Simulation summary

crystal  symmetry  method  result
LiCuMnS2  P2/m  DFT (r2SCAN)  maximum on-site magnetic moment 3.93 Bohr magnetons; magnetisation μ$_{0M}$ 0.00 T; energy gain of the FM state over the most stable alternative spin configuration -230 meV per magnetic atom
Eu$_2$ORb$_2$Te$_2$  I4/mmm  the free ion's multiplets  effective paramagnetic moment μ$_{eff}$ of the isolated f-electron ion at 300 K 7.9 Bohr magnetons
BiHfTaS$_6$ (bismuth hafnium tantalum sulfide)  R3  DFT (r2SCAN)  calculated smallest valence-to-conduction band separation at the same k-point 1.82 eV
Cl$_6$HNSi$_2$  Cm  r²SCAN+D4  theoretical density 1.85 g/cm³; energy above the lowest-energy combination of other phases 38 meV/atom